Simulation summary

We ran optB88-vdW//rev-vdW-DF2 on transfer of CH2CHCH from adsorbed Rh(CH2CHCH) to the Rh(100) surface, leaving a Rh adatom (remark: the same calculation in rev-vdW-DF2 missed its lab check) and found that its forward barrier Ea,fwd, referenced to the adsorbed reactant is 0.25 eV. We ran r2SCAN+rVV10//rev-vdW-DF2 on the decomposition of SiCl2CH3* into SiClCH3* and Cl* over Ni/Si-terminated NiSi(010) (lattice constants ordered b < a < c) (remark: the same calculation in rev-vdW-DF2 missed its lab check) and found that its forward barrier Ea,fwd, referenced to the adsorbed reactant is 0.38 eV. When the reaction Al(CH3CH(CH2)CH3)3* → Al(CH3CH(CH2)CH3)2* + CH3CH(CH2)CH3* on Al/Sc-terminated Al3Sc(111) precovered with 2.5 (Cp) per nm² (cell cross-section 2.03 nm^2) is calculated with RPBE//rev-vdW-DF2 (remark: the surface itself rearranges; the reactant is unbound in this method, so this means little), the forward barrier Ea,fwd, referenced to the adsorbed reactant is 1.51 eV. When SiH3CH3* → CH3* + SiH3* on the Co/Si-terminated CoSi(100) surface with 0.6 iPr-dad nm⁻² preadsorbed (1.56 nm² cell, iPr-dad: 1,4-diisopropyl-1,4-diazabutadiene) is calculated with rev-vdW-DF2 (remark: this method missed its lab check on clean surfaces' barriers; an adsorbed state may be short-lived; it may split as it lands; the barrier may be too high, as the path starts above the reactants' lowest state), the forward barrier Ea,fwd, referenced to the adsorbed reactant is 1.22 eV. When the splitting of surface-bound SiH2Cl2 into adsorbed SiHCl2 and one hydrogen adatom on the silicon-terminated (110) face of Mo3Si precovered with 8.9 chlorine atoms per square nanometer (cell cross-section 1.35 nm^2) is calculated with rev-vdW-DF2 (remark: this method missed its lab check on clean surfaces' barriers; it may split as it lands; the barrier may be too low, as DFT didn't follow the whole path), the forward barrier Ea,fwd, referenced to the adsorbed reactant is 1.91 eV. When the reaction Si2Cl6* → SiCl2SiCl3* + Cl* on Si-terminated IrSi(011) (axes b < a < c) precovered with 10.2 P per nm² (1.57 nm² cell) is calculated with rev-vdW-DF2 (remark: this method missed its lab check on clean surfaces' barriers; the saddle has no imaginary mode on a rigid slab; DFT didn't follow the whole path), the forward barrier Ea,fwd, referenced to the adsorbed reactant is 0.63 eV and the saddle-point energy with respect to the gaseous reactant is 0.07 eV. We ran optB88-vdW//rev-vdW-DF2 on the reaction MoH2Cp2* → MoH2(Cp)* + (Cp)* on Mo(321) precovered with 1.8 (Cp) per nm² (cell cross-section 1.67 nm^2) (remark: the same calculation in rev-vdW-DF2 missed its lab check on clean surfaces' barriers; an adsorbate's ring lies on the surface, and has nearly left its metal; an adsorbed state may be short-lived; it may split as it lands; the barrier may be far too high, as the path may not begin at the reactant's lowest pose) and found that its forward barrier Ea,fwd, referenced to the adsorbed reactant is 0.43 eV. When the cleavage of one Cl atom from adsorbed SiCl2 to form SiCl* and Cl* on the Sc/Si termination of ScSi(010) (axes chosen so that c < a < b) is calculated with optB88-vdW//rev-vdW-DF2 (remark: the same calculation in rev-vdW-DF2 missed its lab check; the saddle is mainly another motion than the bond's breaking), the forward barrier Ea,fwd, referenced to the adsorbed reactant is 0.01 eV and the saddle-point energy with respect to the gaseous reactant is -3.28 eV. When acac loss from adsorbed Ir(acac)(CO)2, giving Ir(CO)2* and acac*, over Ir(111) at a precoverage of 5.6 NH per nm² (1.61 nm² cell, acac: acetylacetonate) is calculated with RPBE//rev-vdW-DF2 (remark: the layer has a lower arrangement that the search missed; the barrier may be far too high, as the path may not begin at the reactant's lowest pose; the layer rearranges into a higher form than its reference, and a lower one may exist; the search may have missed a lower arrangement of the layer; DFT didn't follow the whole path), the forward barrier Ea,fwd, referenced to the adsorbed reactant is 2.18 eV, the saddle-point energy with respect to the gaseous reactant is 2.09 eV and the transition-state energy relative to that on the clean surface, both referenced to the gas phase is 1.59 eV. When the dissociation step RuCl2(CO)3(ad) → RuCl2(CO)2(ad) + CO(ad) on Ru(0001) precovered with 7.9 × 10¹⁴ CO/cm² (cell cross-section 1.02 nm^2) is calculated with optB88-vdW//rev-vdW-DF2 (remark: the same calculation in rev-vdW-DF2 missed its lab check on clean surfaces' barriers), the forward barrier Ea,fwd, referenced to the adsorbed reactant is 0.53 eV, the saddle-point energy with respect to the gaseous reactant is -1.84 eV and the transition-state energy relative to that on the clean surface, both referenced to the gas phase is 2.70 eV. We ran optB88-vdW//rev-vdW-DF2 on *CH3C(CH2)(CH3)NH2 → *CH3C(CH)(CH3)NH2 + *H over Co(0001) (remark: the same calculation in rev-vdW-DF2 missed its lab check) and found that its forward barrier Ea,fwd, referenced to the adsorbed reactant is 0.46 eV. We ran RPBE//rev-vdW-DF2 on ring-opening of surface-bound cyclo[CCHCHCHCH] into CHCHCHCCH* on the cobalt/silicon-terminated (110) facet of CoSi2 (remark: the saddle is mainly another motion than the bond's breaking) and found that its forward barrier Ea,fwd, referenced to the adsorbed reactant is 1.31 eV. We ran rev-vdW-DF2 on the reaction Ru(chd)(CO)3* → Ru(chd)(CO)2* + CO* on Al-terminated RuAl(100) precovered with 1.2 chd per nm² (1.61 nm² cell, chd: 1,3-cyclohexadiene) (remark: this method missed its lab check on clean surfaces' barriers; the saddle has no imaginary mode on a rigid slab; DFT didn't follow the whole path) and found that its forward barrier Ea,fwd, referenced to the adsorbed reactant is 0.95 eV. We ran rev-vdW-DF2 on the reaction Cu(Cp)* → Cu(cyclo[CCHCHCHCH])* + H* on Al/Cu-terminated η2-CuAl(001) (axes b < c < a) (remark: this method missed its lab check) and found that its forward barrier Ea,fwd, referenced to the adsorbed reactant is 1.34 eV. When Zr(C2H5)I3* → ZrI3* + C2H5* on aluminum-terminated D0₂₃-phase ZrAl3(110) is calculated with rev-vdW-DF2 (remark: this method missed its lab check), the forward barrier Ea,fwd, referenced to the adsorbed reactant is 0.62 eV. We ran rev-vdW-DF2 on the reaction Al(dmap)I2* → Al(dmap)I* + I* on Al/Ni-terminated NiAl(110) (dmap: 1-dimethylamino-2-propoxide) (remark: this method missed its lab check; a bond is so stretched that an adsorbate may be little more than its pieces; the barrier may be too low, as DFT didn't follow the whole path) and found that its forward barrier Ea,fwd, referenced to the adsorbed reactant is 0.05 eV. We ran rev-vdW-DF2 on the decomposition of CHOH* into HCO* and H* over the Mo/Si-terminated (110) facet of MoSi2 in its tetragonal phase (remark: this method missed its lab check) and found that its forward barrier Ea,fwd, referenced to the adsorbed reactant is 0.41 eV. When the reaction Ni(CH2CHCH2)(Cp)* → Ni(CH2CHCH)(Cp)* + H* on Si-terminated NiSi2(111) precovered with 5.2 CH3 per nm² (1.15 nm² cell) is calculated with RPBE//rev-vdW-DF2 (remark: the reactant is unbound in this method, so this means little), the forward barrier Ea,fwd, referenced to the adsorbed reactant is 1.09 eV. When the reaction Al(CH3CH(CH2)CH3)I2* → AlI2* + CH3CH(CH2)CH3* on Al/Cu-terminated θ-CuAl2(101) is calculated with r2SCAN+rVV10//rev-vdW-DF2 (remark: the same calculation in rev-vdW-DF2 missed its lab check), the forward barrier Ea,fwd, referenced to the adsorbed reactant is 0.75 eV and the saddle-point energy with respect to the gaseous reactant is -1.43 eV. We ran optB88-vdW//rev-vdW-DF2 on Ti(HI)(NH)I3* → Ti(NH)I3* + HI* on N/Ti-terminated TiN(100) (remark: the same calculation in rev-vdW-DF2 missed its lab check) and found that its forward barrier Ea,fwd, referenced to the adsorbed reactant is 0.07 eV. When the reaction Hf(N(CH3)2)2(NH2)(Cp)* → Hf(N(CH3)2)(NH2)(Cp)* + N(CH3)2* on Hf/N-terminated HfN(100) is calculated with r2SCAN+rVV10//rev-vdW-DF2 (remark: the same calculation in rev-vdW-DF2 missed its lab check), the forward barrier Ea,fwd, referenced to the adsorbed reactant is 0.62 eV. We ran RPBE//rev-vdW-DF2 on the reaction H2* → 2 H* on Al-terminated Al3Ta(110) precovered with 6.5 I per nm² (1.4 nm² cell) (remark: the layer has a lower arrangement that the search missed; the layer rearranges into a higher form than its reference, and a lower one may exist; the saddle is mainly another motion than the bond's breaking) and found that its forward barrier Ea,fwd, referenced to the adsorbed reactant is 0.97 eV and its saddle-point energy with respect to the gaseous reactant is 0.98 eV. When the reaction MoHCp2* → MoCp2* + H* on Si-terminated Mo5Si3(110) is calculated with optB88-vdW//rev-vdW-DF2 (remark: the same calculation in rev-vdW-DF2 missed its lab check), the forward barrier Ea,fwd, referenced to the adsorbed reactant is 0.60 eV. When the SiCl2I2* → SiClI2* + Cl* step on ZrSi2(021) with Si termination and axes c < a < b is calculated with optB88-vdW//rev-vdW-DF2 (remark: the same calculation in rev-vdW-DF2 missed its lab check; the path may rise further; only an estimate, as no saddle converged), the forward barrier Ea,fwd, referenced to the adsorbed reactant is 0.09 eV and the saddle-point energy with respect to the gaseous reactant is -0.69 eV. We ran RPBE//rev-vdW-DF2 on the surface reaction CH3O_ads → CH3_ads + O_ads on C54-type TiSi2(131) terminated by both Si and Ti atoms (axis convention a < b < c) and found that its forward barrier Ea,fwd, referenced to the adsorbed reactant is 1.79 eV. We ran RPBE//rev-vdW-DF2 on *NH2N → *NHN + *H over Pt(111) and found that its forward barrier Ea,fwd, referenced to the adsorbed reactant is 0.72 eV. When the conversion of Ni(CH3CH(CH3)NCHCHNC(CH3)CH3) to Ni plus CH3CH(CH3)NCHCHNC(CH3)CH3 (all adsorbed) on a Ni2Al3(10-11) slab terminated by Al atoms is calculated with optB88-vdW//rev-vdW-DF2 (remark: the same calculation in rev-vdW-DF2 missed its lab check), the forward barrier Ea,fwd, referenced to the adsorbed reactant is 0.47 eV. When the transfer of one chlorine atom from RhCl(CO)2* to the surface, leaving Rh(CO)2*, on Al/Rh-terminated RhAl(110) with Rh preadsorbed at an areal density of 15.8 nm⁻² (cell cross-section 1.01 nm^2) is calculated with r2SCAN+rVV10//rev-vdW-DF2 (remark: the same calculation in rev-vdW-DF2 missed its lab check on clean surfaces' barriers; the surface itself rearranges), the forward barrier Ea,fwd, referenced to the adsorbed reactant is 0.04 eV.